First-principles data

Crystal	Symmetry	System	Method	Cleavage energy E_cl [J m⁻²]
Y₂GeI₂	R3̄m	two-dimensional crystal, 1L	PBE+D3(BJ)	0.26
GeIn₂Te₄	R3m	two-dimensional crystal, 2-layer-thick film	r2SCAN+rVV10	0.32
Tl₄O₃	P2₁/m	two-dimensional crystal, 2-layer-thick film	rev-vdW-DF2	0.31
SiS₂	P2₁/c	two-dimensional crystal, 3-layer-thick film	PET-OMAD-S+D3(BJ) (machine-learned potential)	0.38
AgP2BiSe6	R-3	sheet, 3 layers	PET-OMat-S+D3(BJ) (machine-learned potential)	0.35
GeBi₂Te₄	R3̄m	two-dimensional crystal, 2-layer-thick film	rev-vdW-DF2	0.33
1T-VTe2	P-3m1	sheet, 4 layers	PBE+D3(BJ)	0.66
CdTeMoO₆	P4̄2₁m	two-dimensional crystal, 1L	rev-vdW-DF2	0.45
InGaSe₂	P6₃mc	two-dimensional crystal, 1L	PBE+D3(BJ)	0.30
SnPtS₂Se₂	P2/m	two-dimensional crystal, 1L	r2SCAN+rVV10	0.29
Ga₂TeSe	R3m	two-dimensional crystal, 1L	PBEsol+D3	0.38
HfZrSe₃Te	Pm	two-dimensional crystal, 2-layer-thick film	DFT (LDA)	0.31